Simulation summary

formula & case & method & remark & result \\
\hline
dissociation of adsorbed RhCl(CO)2 into adsorbed Rh(CO)2 and Cl on CH3-precovered Al/Rh-terminated RhAl(110) (5.9 CH3/nm²) & periodic surface cell of 1.01 square nanometres & rev-vdW-DF2 & this method missed its lab check on clean surfaces' barriers; any barrier to entering the layer is left out; no saddle, as the path falls straight to the products; the top lies below the separated reactants or products & energy of the highest point on the proposed path relative to the gas-phase reactant -2.71 eV \\
bare Si0.5Ge0.5(100) in the p(2×2) buckled-dimer reconstruction & Zr atom (bonded to 4 Cl, and to 2 Ge of the surface) of intact adsorbed ZrCl4, areal coverage of 0.82 per square nanometer & PBEsol ΔSCF on r2SCAN+rVV10 geometries & not checked against measurements; one random arrangement of the alloy; less sure, as electrons probably drifted into a level that the hole pulls down; less sure for a transition metal in a compound & E_B(Zr 3d5/2) − E_B(Zr 3d5/2 of Zr bonded to 4 Cl in gas-phase ZrCl4) -2.79 eV \\
hydroxylated (101) face of α-cristobalite SiO2 with 4.9 OH nm⁻² present as single silanols & band of the bend of OH bonded to Si (2 modes per cell) at the reacting site after the step O-MoCl4* + SiH4 → O-MoHCl3* + SiH3Cl (earlier: MoCl5 binds at O-H and loses Cl as HCl), slab model with a cell area of 1.6 nm² & PBEsol & not checked against measurements; the product may have lower forms & IR intensity per cell with the field normal to the surface 58 km/mol \\
O vacancy with 2 H atoms added near the interface between Al2O3 and GaN(0001) & 1.1 Å into amorphous Al2O3 from interface 1 (Ga face, (0001), of GaN) & r2SCAN & one site in one model; includes a wider rearrangement of the stack; a lower structure may be missing; the passivant doesn't stay bonded at the defect; not checked against measurements & energy to remove 2 H atoms to the free-atom limit, Fermi level at the top of the GaN valence band 5.58 eV \\